DFT results

fluorinated MgO(111), with 13.1 F per nm², top Mg atom (originally bonded to 3 O and 3 F) carrying 1 CH3 (the surface has 1 F fewer), 1.22 nm² cell by r2SCAN+rVV10 => Bader charge q of the magnesium atom 1.75 e, net Bader charge of all ligands -0.80 e, outward shift of the Mg atom 0.02 Å, d_min(Mg–surface) 1.98 Å, number of bonds still linking the Mg atom to the surface 5